DFT results

ordered Hf0.5Zr0.5Sb0.5As0.5 (P-3m1) was studied in r2SCAN, where its energy of formation equals -1.04 eV per atom. Within r2SCAN+rVV10, 6R-tantalum(IV) sulfide is found to have a density of states within about 0.2 eV of the Fermi level of 0.560 states/eV per atom. Within PBEsol, indium(III) fluoride (InF3) (R-3c) is found to have a density of 4.684 g/cm³, a mean distance to the nearest neighbour of 2.073 Å and a mean distance from the In site to its 6 nearest neighbours of 2.073 Å. In the lab, it shows a density of 4.39 g/cm³ (hexagonal, 298 K). Within N12-SX, In2AlP2As (I4/mmm) is found to have a calculated band gap of 0.00 eV.